Computed values

[LAK on r2SCAN geometries] amorphous In-Ga-Zn oxide (In:Ga:Zn = 2:3:1), Ga atom (bonded to 4 O; 3.13 Å from the defect) at interstitial H (charge -1; as a hydroxyl; nearest metals Ga at 2.5 Å, In at 2.7 Å, Ga at 2.9 Å, In at 2.9 Å and Ga at 3.1 Å) (remark: such values missed their lab check; a learned potential made the glass; metals trap two of the electrons, and in HSE06 such forms are almost never as stable as charge +1): ⁷¹Ga quadrupolar coupling constant C_Q = 20.1 MHz
[LAK on r2SCAN geometries] a-InGaZnO (In:Ga:Zn = 1:2:1), Ga atom (bonded to 4 O; 3.72 Å from the defect) at an O vacancy holding one H (charge +1; as H on metal; the missing O was bonded to 1 In, 1 Ga and 1 Zn; nearest metals Ga at 1.8 Å, Zn at 2.3 Å, In at 2.6 Å, Ga at 3.2 Å and Zn at 3.3 Å) (remark: such values missed their lab check; a learned potential made the glass; the sign means little, as η is near 1): ⁷¹Ga quadrupolar coupling constant C_Q = 26.3 MHz
[r2SCAN with semicore states] amorphous Ga-Zn oxide (Ga:Zn = 1:1), Ga atom (bonded to 4 O at 1.82 to 1.87 Å), defect-free, quenched sample 7 (remark: such values missed their lab check; a learned potential made the glass): ⁷¹Ga quadrupolar coupling constant C_Q = 9.5 MHz
[HSE06 on r2SCAN geometries] a-GaZnO (Ga:Zn = 2:1), Ga atom (bonded to 4 O; 3.72 Å from the defect) at interstitial H (charge +1; as a hydroxyl; nearest metals Zn at 2.4 Å, Zn at 2.5 Å, Ga at 2.6 Å, Zn at 2.7 Å and Ga at 3.0 Å) (remark: such values missed their lab check; a learned potential made the glass; includes a lasting rearrangement of the glass): ⁷¹Ga quadrupolar coupling constant C_Q = -21.1 MHz
[r2SCAN meta-GGA] a-GaZnO (Ga:Zn = 1:2), Ga atom (neighbours O at 1.82, 1.82 and 1.91 Å; H at 1.58 Å; nearest metal Zn at 2.59 Å; 1.58 Å from the defect) at an O vacancy holding one H (charge -1; as H on metal; the missing O was bonded to 1 Ga and 3 Zn; nearest metals Zn at 1.7 Å, Ga at 1.9 Å, Zn at 1.9 Å, Zn at 2.0 Å and Zn at 3.5 Å) (remark: such values missed their lab check; a learned potential made the glass; it may ionize in a larger cell; metals trap two of the electrons, and in HSE06 such forms are almost never as stable as charge +1): ⁷¹Ga quadrupolar coupling constant C_Q = 21.9 MHz, EFG tensor asymmetry = 0.70
[r2SCAN with semicore states] a-InGaZnO (In:Ga:Zn = 1:4:1), Ga atom (bonded to 5 O at 1.86 to 2.09 Å), quenched, defect-free, sample ID 8 (remark: such values missed their lab check; a learned potential made the glass): ⁷¹Ga quadrupolar coupling constant C_Q = 16.1 MHz
[r2SCAN meta-GGA] amorphous In-Ga-Zn oxide (In:Ga:Zn = 1:3:2), Ga atom (bonded to 4 O; 2.95 Å from the defect) at an O vacancy (charge +2; the missing O was bonded to 2 In, 1 Ga and 1 Zn; nearest metals Zn at 2.2 Å, In at 2.3 Å, In at 2.3 Å, Ga at 2.9 Å and Ga at 3.2 Å) (remark: such values missed their lab check; a learned potential made the glass): ⁷¹Ga quadrupolar coupling constant C_Q = 43.1 MHz, EFG tensor asymmetry = 0.54
[r2SCAN meta-GGA] a-InGaO (In:Ga = 1:5), Ga atom (bonded to 4 O and 1 H; to 5 O without the defect; 1.85 Å from the defect) at an O vacancy holding two H (charge 0; as two H on metals; the missing O was bonded to 3 Ga; nearest metals Ga at 1.9 Å, Ga at 1.9 Å, Ga at 2.1 Å, Ga at 3.1 Å and Ga at 3.6 Å) (remark: such values missed their lab check; a learned potential made the glass): ⁷¹Ga quadrupolar coupling constant C_Q = -28.8 MHz, EFG tensor asymmetry = 0.53
[LAK on r2SCAN geometries] a-InGaO (In:Ga = 1:2), Ga atom (bonded to 5 O; 3.38 Å from the defect) at interstitial H (charge -1; as a hydroxyl; nearest metals Ga at 2.4 Å, Ga at 2.4 Å, Ga at 2.5 Å, Ga at 2.7 Å and In at 2.9 Å) (remark: such values missed their lab check; a learned potential made the glass; metals trap two of the electrons, and in HSE06 such forms are almost never as stable as charge +1; includes a lasting rearrangement of the glass): ⁷¹Ga quadrupolar coupling constant C_Q = -19.3 MHz
[LAK on r2SCAN geometries] a-InGaZnO (In:Ga:Zn = 3:2:1), Ga atom (neighbours O at 1.84, 1.90, 1.93 and 1.95 Å; H at 1.69 Å; nearest metal Zn at 2.93 Å; 1.69 Å from the defect) at an O vacancy with one H 6.8 Å away (charge +1; as H on metal; the missing O was bonded to 2 In, 1 Ga and 1 Zn; the metals nearest to the vacant site are Zn at 1.9 Å, In at 1.9 Å, Ga at 2.3 Å, In at 2.5 Å and In at 3.4 Å) (remark: such values missed their lab check; a learned potential made the glass; includes a lasting rearrangement of the glass): ⁷¹Ga quadrupolar coupling constant C_Q = -12.2 MHz, EFG tensor asymmetry = 0.70
[LAK on r2SCAN geometries] a-GaZnO (Ga:Zn = 5:1), Ga atom (bonded to 4 O; 2.83 Å from the defect) at interstitial H (charge -1; as H on metal; nearest metals Ga at 1.6 Å, Ga at 2.6 Å, Ga at 2.7 Å, Ga at 2.8 Å and Zn at 2.9 Å) (remark: such values missed their lab check; a learned potential made the glass; usually not the lowest form at this charge): ⁷¹Ga quadrupolar coupling constant C_Q = 5.4 MHz
[r2SCAN meta-GGA] amorphous In-Ga-Zn oxide (In:Ga:Zn = 1:1:2), Ga atom (bonded to 4 O; 3.01 Å from the defect) at an O vacancy holding two H (charge 0; as two H on metals; the missing O was bonded to 1 Ga and 2 Zn; nearest metals Ga at 1.9 Å, Zn at 1.9 Å, Zn at 2.1 Å, Zn at 3.1 Å and Ga at 3.3 Å) (remark: such values missed their lab check; a learned potential made the glass): ⁷¹Ga quadrupolar coupling constant C_Q = -16.3 MHz, EFG tensor asymmetry = 0.39
[r2SCAN meta-GGA] a-InGaO (In:Ga = 1:1), Ga atom (bonded to 4 O; to 5 O without the defect; 3.95 Å from the defect) at interstitial H (charge -1; as a hydroxyl; nearest metals Ga at 2.3 Å, Ga at 2.6 Å, In at 2.6 Å, Ga at 2.7 Å and In at 2.7 Å) (remark: such values missed their lab check; a learned potential made the glass; metals trap two of the electrons, and in HSE06 such forms are almost never as stable as charge +1; includes a lasting rearrangement of the glass): ⁷¹Ga quadrupolar coupling constant C_Q = -20.3 MHz, EFG tensor asymmetry = 0.75
[LAK on r2SCAN geometries] a-InGaZnO (In:Ga:Zn = 2:1:1), Ga atom (bonded to 4 O at 1.85 to 1.92 Å), quenched, defect-free, sample ID 8 (remark: such values missed their lab check; a learned potential made the glass): ⁷¹Ga quadrupolar coupling constant C_Q = -16.4 MHz
[LAK on r2SCAN geometries] a-InGaZnO (In:Ga:Zn = 2:1:2), Ga atom (bonded to 4 O; 3.23 Å from the defect) at an O vacancy holding two H (charge 0; as two H on metals; the missing O was bonded to 3 In and 1 Zn; nearest metals In at 2.0 Å, Zn at 2.1 Å, In at 2.2 Å, In at 2.3 Å and Zn at 3.6 Å) (remark: such values missed their lab check; a learned potential made the glass): ⁷¹Ga quadrupolar coupling constant C_Q = -12.2 MHz
[HSE06 on r2SCAN geometries] a-InGaZnO (In:Ga:Zn = 4:1:1), Ga atom (bonded to 4 O; to 5 O without the defect; 2.06 Å from the defect) at an O vacancy (charge +2; the missing O was bonded to 2 In and 1 Ga; nearest metals In at 2.0 Å, Ga at 2.1 Å, In at 2.7 Å, Zn at 3.1 Å and Ga at 3.1 Å) (remark: such values missed their lab check; a learned potential made the glass): ⁷¹Ga quadrupolar coupling constant C_Q = 10.4 MHz
[r2SCAN meta-GGA] amorphous In-Ga-Zn oxide (In:Ga:Zn = 3:1:1), Ga atom (bonded to 4 O; 3.73 Å from the defect) at an O vacancy (charge +2; the missing O was bonded to 2 In and 2 Zn; nearest metals Zn at 2.2 Å, In at 2.5 Å, Zn at 2.6 Å, In at 2.7 Å and Zn at 3.6 Å) (remark: such values missed their lab check; a learned potential made the glass): ⁷¹Ga quadrupolar coupling constant C_Q = 11.7 MHz, EFG tensor asymmetry = 0.66
[r2SCAN with semicore states] amorphous Ga2O3, Ga atom (bonded to 5 O at 1.89 to 2.02 Å) (the higher in coupling of 2 such), quenched, defect-free, sample ID 5 (remark: such values missed their lab check; a learned potential made the glass): ⁷¹Ga quadrupolar coupling constant C_Q = 17.6 MHz